Task: estimate the HISS result for a substitutional arsenic impurity at the oxygen site (As_O) in monoclinic ZrO2 (at the O site with 3 Zr neighbors (average distance 2.09 Å), spin moment 1 μB in the 0 charge state and 0 μB in the -1 charge state) (remark: it has rearranged away from the named sites; one charge is never the lowest (negative U); the host also self-traps holes; such barriers missed their lab check, and real ones can be far lower).
Answer: ΔEb for h⁺ capture (Marcus), initial charge state -1 2.40 eV

Task: estimate the HSE06 result for Re on Ti's site in rutile TiO2 [P42/mnm] (net spin 2 μB at charge +1 and 3 μB at charge 0, in a metastable form at charge +1) (remark: the carrier changes its orbital on the way; depends on the cell's size; such barriers missed their lab check, and real ones can be far lower).
Answer: Marcus barrier for electron capture in charge state +1 0.02 eV

Task: estimate the HISS result for the vacancy–nitrogen complex (Va_Ga–N_O) in monoclinic Ga2O3 (CN(Ga site) = 4 O at 1.84 Å on average, CN(O site) = 3 Ga at 1.87 Å on average, total moment 0 μ_B in the -2 charge state and 1 μ_B in the -3 charge state) (remark: one charge is never the lowest (negative U); a lower electronic state was found; the pair isn't bound at some charges; one vibration describes it poorly; from an extrapolated curve; such barriers missed their lab check, and real ones can be far lower).
Answer: Marcus barrier for electron capture in charge state -2 0.21 eV

Task: estimate the DD-r²SCAN result for a substitutional aluminum impurity at the hafnium site (Al_Hf) in HfZrO4 [Pc, no. 7] (N↑ − N↓ equivalent to 1 μB at q = 0 and 0 μB at q = -1) (remark: the same atoms are lower as another defect; the carrier changes its orbital on the way; the host also self-traps holes; such barriers missed their lab check, and real ones can be far lower).
Answer: ΔEb for h⁺ capture (Marcus), initial charge state -1 0.00 eV

Task: estimate the HISS result for a substitutional nickel impurity at the lanthanum site (Ni_La) in hexagonal La2O3 [P-3m1, no. 164] (N↑ − N↓ equivalent to 1 μB at q = -2 and 0 μB at q = -3) (remark: it has rearranged away from the named sites; a lower electronic state was found; the carrier changes its orbital on the way; the host also self-traps holes; such barriers missed their lab check, and real ones can be far lower).
Answer: ΔEb for h⁺ capture (Marcus), initial charge state -3 2.46 eV

Task: estimate the HSE06 result for a substitutional aluminum impurity at the hafnium site (Al_Hf) in HfO2 [Pca2_1, no. 29] (N↑ − N↓ equivalent to 2 μB at q = +1 and 1 μB at q = 0) (remark: the same atoms are lower as another defect; from an extrapolated curve; such barriers missed their lab check, and real ones can be far lower).
Answer: ΔEb for h⁺ capture (Marcus), initial charge state 0 0.10 eV

Task: estimate the HISS result for the sulfur–lithium complex (S_N–Li_Ga) in GaN (N↑ − N↓ equivalent to 2 μB at q = +1 and 1 μB at q = 0) (remark: such barriers missed their lab check, and real ones can be far lower).
Answer: Marcus barrier for electron capture in charge state +1 2.00 eV, Eb,p (classical, CC diagram, q = 0 before capture) 0.00 eV and ΔEb for h⁺ capture (Marcus), initial charge state 0 0.00 eV

Task: estimate the DD-r²SCAN result for the vacancy–vacancy complex (Va_O–Va_Ga) in InGaZnO4 [P2/m, no. 10] (ordered cation arrangement, at the O site with 2 Ga and 2 Zn nearest neighbours, mean distance 1.99 Å, net magnetization 1 μB in charge state +2 and 2 μB in charge state +1, metastable structure in charge state +2) (remark: may be a broken-symmetry spin state; one charge is never the lowest (negative U); the carrier's state changes on the way, so the curve is extrapolated; such barriers missed their lab check, and real ones can be far lower).
Answer: Marcus barrier for electron capture in charge state +2 0.82 eV